{"compound": "silanol-terminated SiO2 (α-cristobalite, (101) face) with 4.9 single ≡Si–OH sites per nm²", "system": "O atom (in C4H12NO3Si; bonded to 2 O; accepting an H bond from O) of the adsorbed product of the step O-SiH2(NHtBu)* + O3 → O-SiH(NHtBu)(OOOH)* (earlier: SiH2(NHtBu)2 binds at O-H and loses NHtBu as tBuNH2), surface coverage 0.61 nm⁻²", "method": "r2SCAN ΔSCF on r2SCAN+rVV10 geometries", "remark": "not checked against measurements; the product may have lower forms; less sure, as electrons probably drifted into a level that the hole pulls down", "ΔEB(O 1s) vs. gaseous O3 (O bonded to 2 O) [eV]": -6.26, "O 1s final-state (relaxation) shift relative to O bonded to 2 O in gas-phase O3 [eV]": -1.98}
{"compound": "amorphous HfO2 on an amorphous SiO2 substrate", "system": "added O atom (bonded to 4 Hf at 2.13 to 2.39 Å; 1.7 Å into the amorphous HfO2 from the interface) at interstitial O (charge +2; 1.8 Å into the amorphous HfO2 from the interface) in a stack", "method": "HSE06 ΔSCF", "remark": "atoms' shifts narrowly missed their lab check; one small model of the interface; includes a wider rearrangement of the stack; atoms move off their sites", "O 1s chemical shift from the average binding energy in the bulk-like region of the amorphous HfO2 in the absence of the defect [eV]": 0.93}
{"compound": "amorphous In-Ga-O with In:Ga = 1:2", "system": "O atom (neighbours Ga at 1.88 Å (which has 4 O), Ga at 1.96 Å (6 O), Ga at 2.12 Å (4 O), In at 2.24 Å (6 O); 2.52 Å from the defect) at an O vacancy holding two H (charge 0; as two H on metals; the missing O was bonded to 3 Ga; nearest metals Ga at 1.9 Å, Ga at 2.3 Å, Ga at 2.4 Å, Ga at 2.9 Å and Ga at 3.0 Å)", "method": "HSE06 ΔSCF on r2SCAN geometries", "remark": "not checked against measurements; a learned potential made the glass", "O 1s binding energy relative to the average for oxygen in the defect-free film [eV]": -0.10}
{"compound": "amorphous In-Ga-Zn oxide (In:Ga:Zn = 1:2:1)", "system": "O atom (of a hydroxyl; neighbours In at 2.17 Å (which has 6 O), In at 2.21 Å (6 O), In at 2.63 Å (5 O); H at 0.972 Å; 0.97 Å from the defect) at an O vacancy with two H 2.2 and 4.7 Å away (charge +2; as one H on metal and a hydroxyl; the missing O was bonded to 2 In, 1 Ga and 1 Zn; the metals nearest to the vacant site are Zn at 2.0 Å, Ga at 2.1 Å, In at 2.5 Å, In at 2.9 Å and Ga at 3.2 Å)", "method": "HSE06 ΔSCF on r2SCAN geometries", "remark": "a learned potential made the glass; without the cell's charged background, about 0.2 eV higher per unit of positive charge", "O 1s binding energy relative to the average for oxygen in the defect-free film [eV]": 1.42}
{"compound": "amorphous In-Ga-Zn-O (In:Ga:Zn = 2:3:1)", "system": "O atom (of a hydroxyl; neighbours Ga at 1.87 Å (which has 4 O), In at 2.26 Å (5 O), In at 2.45 Å (5 O); H at 1.032 Å; 1.03 Å from the defect) at interstitial H (charge -1; as a hydroxyl; nearest metals Ga at 2.3 Å, Ga at 2.4 Å, In at 2.7 Å, In at 2.8 Å and In at 3.0 Å)", "method": "r2SCAN ΔSCF", "remark": "a learned potential made the glass; metals trap two of the electrons, and in HSE06 such forms are almost never as stable as charge +1; includes a lasting rearrangement of the glass; without the cell's charged background, about 0.2 eV higher per unit of positive charge", "O 1s binding energy relative to the average for oxygen in the defect-free film [eV]": 1.36}
{"compound": "CH3-terminated Si(111) (one CH3 per surface Si atom)", "system": "O atom (bonded to 2 Si of the surface; one of 2 alike) of reacted RuO4 (split into HORu (with H from the slab, on C) and 3 × O (on Si)), surface coverage 0.87 nm⁻²", "method": "HSE06 ΔSCF on r2SCAN+rVV10 geometries", "remark": "not checked against measurements; other products may be lower", "chemical shift ΔEb of the oxygen 1s binding energy relative to oxygen bonded to ruthenium in RuO4 vapour [eV]": -4.48}
{"compound": "orthorhombic Hf0.5Zr0.5O2(100) film on an amorphous SiO2 substrate", "system": "O atom (bonded to 1 Si at 1.73 Å, 1 Zr at 2.14 Å and 1 Hf at 2.14 Å; 5.4 Å from the defect's centre; 0.3 Å into the amorphous SiO2 from the interface) at interstitial H (charge -1; 0.4 Å into the amorphous SiO2 from the interface) in a stack", "method": "r2SCAN ΔSCF on HSE06 geometries", "remark": "atoms' shifts narrowly missed their lab check; one small model of the interface; the alloy is an ordered stand-in", "EB(O 1s, with defect) − EB(O 1s, same atom without defect) [eV]": -0.20}
{"compound": "amorphous In-Ga-Zn-O (In:Ga:Zn = 2:1:3)", "system": "O atom (neighbours Ga at 1.82 Å (which has 4 O), Zn at 1.95 Å (5 O), Zn at 2.06 Å (4 O), In at 2.14 Å (6 O)), defect-free, melt-quenched sample 5", "method": "r2SCAN ΔSCF", "remark": "not checked against measurements; a learned potential made the glass", "O 1s binding energy relative to the average for oxygen in the defect-free film [eV]": 0.26}
{"compound": "amorphous Ga-Zn-O with Ga:Zn = 2:1", "system": "O atom (neighbours Ga at 1.79 Å (which has 4 O), Ga at 1.88 Å (4 O), Zn at 1.94 Å (4 O)), defect-free, melt-quenched sample 8", "method": "HSE06 ΔSCF on r2SCAN geometries", "remark": "not checked against measurements; a learned potential made the glass", "O 1s binding energy relative to the average for oxygen in the defect-free film [eV]": -0.05}
{"compound": "amorphous In-Ga-O with In:Ga = 1:5", "system": "O atom (of a hydroxyl; neighbours Ga at 2.00 Å (which has 5 O), In at 2.22 Å (6 O), In at 2.32 Å (5 O); H at 0.991 Å; 0.99 Å from the defect) at interstitial H (charge +1; as a hydroxyl; nearest metals Ga at 2.5 Å, Ga at 2.6 Å, In at 2.8 Å, Ga at 2.8 Å and In at 2.9 Å)", "method": "r2SCAN ΔSCF", "remark": "a learned potential made the glass; without the cell's charged background, about 0.2 eV higher per unit of positive charge", "O 1s binding energy relative to the average for oxygen in the defect-free film [eV]": 1.01}
{"compound": "amorphous In-Zn oxide (In:Zn = 1:1)", "system": "O atom (neighbours In at 2.12 Å (which has 6 O), In at 2.18 Å (6 O), In at 2.27 Å (6 O), In at 2.45 Å (6 O)), defect-free, quenched sample 5", "method": "r2SCAN ΔSCF", "remark": "not checked against measurements; a learned potential made the glass", "O 1s binding energy relative to the average for oxygen in the defect-free film [eV]": 0.09}
{"compound": "amorphous ZrO2 on amorphous SiO2", "system": "O atom (bonded to 3 Zr at 1.96 to 2.18 Å; 3.3 Å from the defect's centre; 1.5 Å into the amorphous ZrO2 from the interface) at an O vacancy (charge +1; spin moment 1 μB; 2.8 Å into the amorphous ZrO2 from the interface) in a stack", "method": "r2SCAN ΔSCF on HSE06 geometries", "remark": "atoms' shifts narrowly missed their lab check; one small model of the interface; the mean of any spin-split line; includes a wider rearrangement of the stack; atoms move off their sites", "O 1s chemical shift from the average binding energy in the bulk-like region of the amorphous ZrO2 in the absence of the defect [eV]": 0.22}
{"compound": "amorphous In-Ga-Zn-O (In:Ga:Zn = 1:1:2)", "system": "O atom (neighbours Zn at 1.89 Å (which has 4 O), Zn at 1.96 Å (4 O), In at 2.14 Å (5 O); 2.31 Å from the defect) at an O vacancy (charge +2; the missing O was bonded to 2 In and 2 Zn; nearest metals Zn at 2.3 Å, In at 2.3 Å, In at 2.3 Å, Zn at 2.8 Å and Zn at 3.2 Å)", "method": "r2SCAN ΔSCF", "remark": "not checked against measurements; a learned potential made the glass; without the cell's charged background, about 0.2 eV higher per unit of positive charge", "O 1s binding energy relative to the average for oxygen in the defect-free film [eV]": -0.16}
{"compound": "Al2O3 on 4H-SiC(0001)", "system": "O atom (bonded to 2 Al at 1.71 to 1.77 Å with an angle of 111°; 4.7 Å from the defect's centre; 3.1 Å into the amorphous Al2O3 from the interface at the Si face (0001) of 4H-SiC) at interstitial H (charge -1; 2.9 Å into the amorphous Al2O3 from the interface at the Si face (0001) of 4H-SiC) in a stack", "method": "HSE06 ΔSCF", "remark": "atoms' shifts narrowly missed their lab check; one small model of the interface; includes a wider rearrangement of the stack", "O 1s chemical shift from the average binding energy in the bulk-like region of the amorphous Al2O3 in the absence of the defect [eV]": -2.13}
{"compound": "bare (111)-oriented palladium surface", "system": "O atom (in C5MoO5; bonded to C; O-C 1.16 Å; one of 3 alike) of reacted Mo(CO)6 (split into C5MoO5 (on Pd) and CO (on Pd)), surface coverage 0.95 nm⁻²", "method": "RPBE ΔSCF on r2SCAN+rVV10 geometries", "remark": "not checked against measurements; other products may be lower", "core-level shift (CLS) of O 1s, after addition of the surface's pre-adsorption work function, with respect to O bound to C in the free hexacarbonylmolybdenum(0) molecule [eV]": -3.24}
{"compound": "Hf0.5Zr0.5O2/SiO2 on Si(001)", "system": "O atom (bonded to 1 Si at 1.59 Å and 1 Zr at 1.98 Å with an angle of 170°; 2.4 Å from the defect's centre; 0.1 Å into the amorphous SiO2 from the SiO2/Hf0.5Zr0.5O2 interface nearest the channel's lower face) at interstitial H (charge -1; 1.6 Å into the amorphous Hf0.5Zr0.5O2 from the SiO2/Hf0.5Zr0.5O2 interface nearest the channel's lower face) in a stack", "method": "PBEsol ΔSCF on HSE06 geometries", "remark": "atoms' shifts narrowly missed their lab check; one small model of the interface; includes a wider rearrangement of the stack", "O 1s XPS chemical shift from the mean line inside the amorphous SiO2 on the top face of the channel in the defect-free stack [eV]": -1.34, "initial-state contribution to the O 1s core-level shift, referenced to the mean line in the defect-free amorphous SiO2 on the channel's upper face [eV]": -0.56, "final-state contribution to the O 1s core-level shift, referenced to the mean line in the defect-free amorphous SiO2 on the channel's upper face [eV]": -0.78}
{"compound": "β-Ga2O3", "space_group": "C2/m", "system": "Hf on Ga's site next to a vacancy of Ga, charge -2, on the Ga site with 4 O at 1.84 to 1.87 Å, atom: O with 2 Ga at 1.95 to 1.96 Å and 1 Hf at 2.04 Å, 2.0 Å from the defect", "method": "HSE06 ΔSCF on r2SCAN geometries", "remark": "such values missed their lab check", "O 1s core-level shift relative to the same site in the perfect crystal [eV]": -1.17, "O 1s core-level shift with respect to the site-averaged pristine bulk value [eV]": -1.40}
{"compound": "hexagonal lanthanum(III) oxide", "system": "complex of aluminum substituting for lanthanum and nitrogen substituting for oxygen, charge -1, on the O site with 4 La at 2.37 to 2.45 Å, atom: O with 1 Al at 1.82 Å and 3 La at 2.52 to 2.61 Å, 1.8 Å from the defect", "method": "PBEsol ΔSCF on r2SCAN geometries", "remark": "such values missed their lab check", "O 1s core-level shift relative to the same site in the perfect crystal [eV]": 0.12, "O 1s core-level shift with respect to the site-averaged pristine bulk value [eV]": 0.25}
{"compound": "monoclinic HfO2", "space_group": "P21/c", "system": "Nb on Hf's site next to Sn on Hf's site, charge +1, atom: O with 1 Sn at 2.07 Å, 1 Nb at 2.08 Å and 1 Hf at 2.10 Å, 2.1 Å from the defect", "method": "PBEsol ΔSCF on r2SCAN geometries", "remark": "such values missed their lab check", "O 1s core-level shift relative to the same site in the perfect crystal [eV]": 0.40, "O 1s core-level shift with respect to the site-averaged pristine bulk value [eV]": 0.17}
{"compound": "Al2O3 on the As-terminated In0.5Ga0.5As(001) surface", "system": "added O atom (bonded to 1 Al at 1.72 Å and 1 Ga at 1.81 Å with an angle of 137°; 0.7 Å into the In0.5Ga0.5As from the interface) at an As dangling bond (backed by one Al, one Ga and one In) with O in place of the As (charge 0; 0.7 Å into the In0.5Ga0.5As from the interface) in a stack", "method": "r2SCAN ΔSCF on HSE06 geometries", "remark": "atoms' shifts narrowly missed their lab check; one small model of the interface; the alloy is an ordered stand-in; includes this model's interface dipole", "O 1s chemical shift from the average binding energy in the bulk-like region of the amorphous Al2O3 in the absence of the defect [eV]": -2.65}
{"compound": "monoclinic zirconium oxide", "space_group": "No. 14", "system": "complex of aluminum substituting for zirconium and lanthanum substituting for zirconium, charge -2, atom: O with 1 Al at 1.84 Å, 1 Zr at 2.07 Å and 1 La at 2.32 Å, 1.8 Å from the defect", "method": "HSE06 ΔSCF on r2SCAN geometries", "remark": "such values missed their lab check", "O 1s core-level shift relative to the same site in the perfect crystal [eV]": -0.93, "O 1s core-level shift with respect to the site-averaged pristine bulk value [eV]": -1.18}
{"compound": "amorphous In-Ga-O with In:Ga = 1:1", "system": "O atom (neighbours Ga at 1.85 Å (which has 4 O), In at 2.15 Å (5 O), In at 2.22 Å (6 O), In at 2.23 Å (5 O); 1.47 Å from the defect) at an O vacancy (charge +2; the missing O was bonded to 3 In and 1 Ga; nearest metals In at 2.0 Å, In at 2.1 Å, Ga at 2.3 Å, In at 2.5 Å and Ga at 3.3 Å)", "method": "HSE06 ΔSCF on r2SCAN geometries", "remark": "not checked against measurements; a learned potential made the glass; without the cell's charged background, about 0.2 eV higher per unit of positive charge", "O 1s binding energy relative to the average for oxygen in the defect-free film [eV]": 0.57}
{"compound": "amorphous SiO2 on an amorphous InGaZnO4 substrate (structural model 2)", "system": "O atom (bonded to 1 H at 0.98 Å and 1 Si at 1.66 Å with an angle of 115°; bonded to the added H; 0.4 Å into the amorphous InGaZnO4 from the interface) at an O vacancy with added 2 H (charge +4; 0.2 Å into the amorphous SiO2 from the interface) in a stack", "method": "HSE06 ΔSCF", "remark": "atoms' shifts narrowly missed their lab check; one small model of the interface; atoms move off their sites; the passivant doesn't stay bonded at the defect", "O 1s chemical shift from the average binding energy in the bulk-like region of the amorphous InGaZnO4 in the absence of the defect [eV]": 4.14}
{"compound": "amorphous In-Ga-Zn-O (In:Ga:Zn = 3:1:1)", "system": "O atom (neighbours Ga at 1.82 Å (which has 4 O), Zn at 2.04 Å (4 O), In at 2.20 Å (6 O), In at 2.64 Å (5 O); 2.39 Å from the defect) at interstitial H (charge -1; as H on metal; nearest metals Zn at 1.9 Å, In at 1.9 Å, In at 2.1 Å, In at 3.1 Å and In at 3.2 Å)", "method": "LAK ΔSCF on r2SCAN geometries", "remark": "not checked against measurements; a learned potential made the glass; usually not the lowest form at this charge; includes a lasting rearrangement of the glass; without the cell's charged background, about 0.2 eV higher per unit of positive charge", "O 1s binding energy relative to the average for oxygen in the defect-free film [eV]": -0.47}
{"compound": "amorphous Ga-Zn-O with Ga:Zn = 5:1", "system": "O atom (neighbours Ga at 1.82 Å (which has 4 O), Ga at 1.87 Å (4 O), Ga at 2.06 Å (5 O)), defect-free, melt-quenched sample 3", "method": "LAK ΔSCF on r2SCAN geometries", "remark": "not checked against measurements; a learned potential made the glass", "O 1s binding energy relative to the average for oxygen in the defect-free film [eV]": 0.37}
{"compound": "amorphous Al2O3 on an amorphous In3GaZn2O8 substrate", "system": "O atom (bonded to 1 H at 1.01 Å, 1 Zn at 2.02 Å and 2 In at 2.12 to 2.41 Å; bonded to the added H; 6.6 Å into the amorphous In3GaZn2O8 from the other interface) at Sn on In's site with added H (charge +2; 7.1 Å into the amorphous In3GaZn2O8 from the interface) in a stack", "method": "PBEsol ΔSCF on HSE06 geometries", "remark": "atoms' shifts narrowly missed their lab check; one small model of the interface", "EB(O 1s, with defect) − EB(O 1s, same atom without defect) [eV]": 2.11, "initial-state O 1s binding energy shift relative to the same atom in the defect-free structure [eV]": 1.57, "core-hole screening contribution to the O 1s shift with respect to the same atom in the absence of the defect [eV]": 0.54}
{"compound": "amorphous HfO2 on an amorphous InGaZn4O7 substrate", "system": "O atom (bonded to 3 Hf at 2.02 to 2.38 Å and 1 Zn at 2.04 Å; 1.4 Å from the defect's centre; 3.5 Å into the amorphous HfO2 from the interface) at an O vacancy (charge +2; 3.1 Å into the amorphous HfO2 from the interface) in a stack", "method": "r2SCAN ΔSCF on HSE06 geometries", "remark": "atoms' shifts narrowly missed their lab check; one small model of the interface; includes a wider rearrangement of the stack", "EB(O 1s, with defect) − EB(O 1s, same atom without defect) [eV]": 0.89}
{"compound": "amorphous In-Zn-O with In:Zn = 2:1", "system": "O atom (neighbours Zn at 1.99 Å (which has 4 O), In at 2.09 Å (6 O), In at 2.11 Å (4 O), In at 2.22 Å (6 O); 3.51 Å from the defect) at an O vacancy (charge 0; the missing O was bonded to 3 In; nearest metals In at 1.7 Å, In at 2.1 Å, In at 3.4 Å, In at 3.6 Å and In at 3.8 Å)", "method": "r2SCAN ΔSCF", "remark": "not checked against measurements; a learned potential made the glass; it may ionize in a larger cell", "O 1s binding energy relative to the average for oxygen in the defect-free film [eV]": -0.20}
{"compound": "ordered Hf0.5Zr0.5O2", "space_group": "No. 7", "system": "complex of lanthanum substituting for hafnium and magnesium substituting for hafnium, polar orthorhombic phase, Hf and Zr in alternate (001) planes, charge -1, atom: O with 1 O at 1.51 Å, 1 Hf at 2.18 Å, 1 Mg at 2.23 Å and 1 Zr at 2.38 Å, 2.2 Å from the defect", "method": "PBEsol ΔSCF on r2SCAN geometries", "remark": "such values missed their lab check; less sure, as charge may have moved towards the hole", "O 1s core-level shift relative to the same site in the perfect crystal [eV]": 2.35, "O 1s core-level shift with respect to the site-averaged pristine bulk value [eV]": 2.13}
{"compound": "amorphous HfO2 on an amorphous In2O3 substrate", "system": "O atom (bonded to 1 H at 1.05 Å, 2 Hf at 2.15 Å and 1 In at 2.26 Å; bonded to the added H; 1.7 Å into the amorphous HfO2 from the interface) at Al on In's site with added H (charge +1; 1.0 Å into the amorphous HfO2 from the interface) in a stack", "method": "HSE06 ΔSCF", "remark": "atoms' shifts narrowly missed their lab check; one small model of the interface", "EB(O 1s, with defect) − EB(O 1s, same atom without defect) [eV]": 1.69}
{"compound": "amorphous In-Ga-Zn-O (In:Ga:Zn = 1:1:4)", "system": "O atom (neighbours Zn at 1.94 Å (which has 4 O), Zn at 1.98 Å (4 O), Zn at 2.01 Å (4 O), Zn at 2.17 Å (5 O); 2.06 Å from the defect) at an O vacancy (charge +2; the missing O was bonded to 4 Zn; nearest metals Zn at 1.9 Å, Zn at 2.0 Å, Zn at 2.2 Å, Zn at 2.5 Å and Zn at 3.4 Å)", "method": "r2SCAN ΔSCF", "remark": "not checked against measurements; a learned potential made the glass; includes a lasting rearrangement of the glass; without the cell's charged background, about 0.2 eV higher per unit of positive charge", "O 1s binding energy relative to the average for oxygen in the defect-free film [eV]": -0.02}
{"compound": "amorphous In-Zn-O with In:Zn = 1:2", "system": "O atom (neighbours Zn at 1.87 Å (which has 4 O), Zn at 2.05 Å (4 O), In at 2.12 Å (6 O), In at 2.13 Å (6 O); 3.88 Å from the defect) at an O vacancy holding one H (charge +1; as H on metal; the missing O was bonded to 5 Zn; nearest metals Zn at 1.9 Å, Zn at 2.0 Å, Zn at 2.1 Å, Zn at 2.4 Å and Zn at 2.5 Å)", "method": "r2SCAN ΔSCF", "remark": "not checked against measurements; a learned potential made the glass; without the cell's charged background, about 0.2 eV higher per unit of positive charge", "O 1s binding energy relative to the average for oxygen in the defect-free film [eV]": 0.07}